First-principles data

HgZn2Te3 (Cc)
functional: an optimally tuned hybrid with spin-orbit coupling
computed band gap: 1.35 eV

Ta$_{3}$SiC (Cmcm)
functional: r2SCAN
computed band gap: 0.00 eV

pyrochlore Gd$_{2}$Mo$_{2}$O$_{7}$
functional: r2SCAN
computed band gap: 0.00 eV

CO$_{2}$ (P4$_{2}$/mnm)
functional: DD-r²SCANH
computed band gap: 11.77 eV

Ra$_{3}$Sc$_{2}$O$_{6}$ (I4/mmm)
functional: HSE06
computed band gap: 3.26 eV

Cu$_{16}$Zn$_{7}$Sn$_{8}$VS$_{32}$ (P1)
functional: HSE06
computed band gap: 0.73 eV

CaMg(AsO$_{4}$)F (C2/c)
functional: r²SCANh
computed band gap: 6.16 eV

PdAl (P2$_{1}$3)
functional: HSE06
computed band gap: 0.00 eV

Ti$_{3}$SnO$_{8}$ (P2)
functional: an optimally tuned hybrid with spin-orbit coupling
computed band gap: 4.24 eV

MgGa$_{2}$GeN$_{4}$ (Pmn2$_{1}$)
functional: HSE06
computed band gap: 3.64 eV

Ba$_{24}$Te$_{15}$SeO$_{72}$ (P3m1)
functional: HSE06
computed band gap: 4.38 eV

Ag$_{3}$CuCl$_{4}$ (Pmn2$_{1}$)
functional: an optimally tuned hybrid with spin-orbit coupling
computed band gap: 2.97 eV

RuTeSe (P2$_{1}$3)
functional: HSE06
computed band gap: 1.15 eV

Nd$_{4}$Mg$_{7}$Ge$_{6}$ (C2/m)
functional: r2SCAN
remark: 4f levels left out
computed band gap: 0.00 eV

CdIn2GeN4 (I-42m)
functional: HSE06
computed band gap: 1.19 eV

Mg$_{7}$OsBe$_{8}$Si$_{16}$P$_{32}$ (P1)
functional: HSE06
computed band gap: 0.75 eV